Computed values

Compound & Symmetry & Functional & Density of states within about 0.4 eV of the Fermi energy [states/eV per atom] \\
\hline
Hf$_{3}$ZrRh$_{2}$ & #99 & DFT-PBEsol & 0.783 \\